{"compound": "Ca2In2S5", "space_group": "No. 164", "method": "DD-RSH-CAM with spin-orbit coupling", "calculated E_g^dir − E_g (DD-RSH-CAM) [eV]": 0.00}